monoclinic Zr<sub>3</sub>MnIn<sub>6</sub> (Pm, #6)
functional: DFT-r2SCAN
average distance from Mn to its 12 nearest neighbors: 3.095 Å
average distance from Zr to its 12 nearest neighbors: 3.144 Å

(010) orthorhombic Ru<sub>3</sub>Ga<sub>2</sub>Al surface (Cmmm, #65), 12.7 Å film
functional: DFT-HSE06
electronic DOS in a window of about ±0.2 eV centered on the Fermi energy: 0.711 states/eV per atom

trigonal ordered Hf<sub>0.5</sub>Ti<sub>1.5</sub>Al (P-3m1, #164)
functional: optB88-vdW
electronic DOS in a window of about ±0.4 eV centered on the Fermi energy: 1.011 states/eV per atom

(001) orthorhombic SrCaInN surface (Cmcm, #63), 9.9 Å film
functional: DFT-HSE06
remark: doubtful: it includes the strain energy of another functional's geometry
surface formation energy: 0.63 J m⁻²

Au2SnSb2 (R-3m), neutral Sn vacancy, 35-atom cell
functional: DFT-r2SCAN
average outward breathing displacement of the defect's nearest neighbours: -0.679 Å
largest host-atom relaxation distance: 0.680 Å

(100) tetragonal Mg<sub>2</sub>CdZn<sub>2</sub>S<sub>5</sub> surface (I-4m2, #119), 5.9 Å film
functional: AM05
electron affinity χ: 3.09 eV

MoVC2 (P-3m1), (10-10) surface, 5.0 Å film
functional: DFT-PBEsol
workfunction: 4.46 eV

tetragonal HfRuNiSi<sub>2</sub> (I-4m2, #119)
functional: DFT-PBEsol
elastic stiffness coefficient c<sub>33</sub>: 349.6 GPa
elastic stiffness coefficient c<sub>44</sub>: 93.11 GPa
Poisson's ratio (Voigt–Reuss–Hill average): 0.297
isotropic aggregate V<sub>P</sub>: 5.960 km/s
S-wave velocity of the polycrystalline material: 3.203 km/s
elastic-constant Debye temperature T<sub>D</sub>: 440.5 K

(11-20) rhombohedral La<sub>2</sub>IrAg surface (R-3m, #166), 12.6 Å film
functional: DFT-HSE06
workfunction: 3.04 eV

rhombohedral ordered BaGa<sub>0.5</sub>Al<sub>0.5</sub> (R3m, #160), Cu<sub>Ga</sub>, 1 in 7
functional: DFT-PBEsol
substitution energy E<sub>sub</sub>: 1.07 eV

(110) tetragonal ordered Sr<sub>0.75</sub>Ca<sub>0.25</sub>S surface (P4/mmm, #123), 8.8 Å film
functional: DFT-HSE06
E<sub>vac</sub> − E<sub>VBM</sub>: 5.17 eV

NdRh2Ge2 (I4/mmm), (100) surface, 4.1 Å film
functional: DFT-PBEsol
remark: doubtful
magnetization M: 0.71 μB/atom

(100) tetragonal PtAuCuIn surface (I-4m2, #119), 6.0 Å film
functional: r2SCAN+SOC
workfunction: 4.51 eV

HoCu2In (Fm-3m), Mn(Cu) defect, 1 of 16 replaced
functional: DFT-r2SCAN
net magnetic moment of the simulation cell (spin only): 36.66 Bohr magnetons
largest single-site spin moment (m<sub>max</sub>): 4.125 Bohr magnetons

(100) tetragonal FrK<sub>2</sub>NbO<sub>4</sub> surface (I-42m, #121), 9.7 Å film
functional: DFT-r2SCAN
surface formation energy: 0.41 J m⁻²

orthorhombic K<sub>2</sub>Li<sub>2</sub>TiSe<sub>4</sub> (C222, #21)
functional: MACE-MPA-0 (machine-learned potential)
formation enthalpy: -1.28 eV/atom

(110) tetragonal Ru<sub>2</sub>Pt<sub>2</sub>NiAl<sub>5</sub> surface (P4/mmm, #123), 8.6 Å film
functional: DFT-PBEsol
surface formation energy: 1.85 J m⁻²

MoRu<sub>2</sub>, slab model of the (0001) surface, about 13 Å thick, with Ni for the outermost Ru
functional: DFT-PBEsol
average nearest-neighbor distance ⟨d<sub>NN</sub>⟩: 2.568 Å
vertical distance between the top and bottom atoms: 10.40 Å
substituent–host NN distance in the slab: 2.518 Å

(010) triclinic CdGe<sub>2</sub>O<sub>5</sub> surface (P-1, #2), 9.9 Å film
functional: DFT (LDA)
electron affinity χ: 5.49 eV

(110) cubic protactinium dioxide surface (Fm-3m, #225), 7.6 Å film
functional: DFT-r2SCAN
workfunction: 2.20 eV

RhCo4 (I4/mmm), (110) surface, 3.6 Å film
functional: DFT-HSE06
remark: doubtful: the cells may be in different spin or electronic states, so their differences needn't come from the stated change
electronic DOS in a window of about ±0.2 eV centered on the Fermi energy: 0.315 states/eV per atom
spin polarisation in the vicinity of the Fermi level: -18.97 %
largest single-site spin moment (m<sub>max</sub>): 2.151 Bohr magnetons

monoclinic ordered Sn<sub>0.25</sub>Ge<sub>0.75</sub> (C2, #5), neutral V<sub>Ge</sub> (site 5 of 5), 36-atom cell
functional: DFT-HSE06
electronic DOS in a window of about ±0.4 eV centered on the Fermi energy: 0.157 states/eV per atom

(010) orthorhombic ordered MgS<sub>0.2</sub>Se<sub>0.8</sub> surface (Immm, #71), 5.4 Å film
functional: DFT-HSE06
computed direct band gap: 3.348 eV

monoclinic Ga<sub>2</sub>Al<sub>3</sub>PSb<sub>2</sub>As<sub>2</sub> (C2, #5)
functional: TASK
orientationally averaged effective hole mass (harmonic average): 0.249 m_e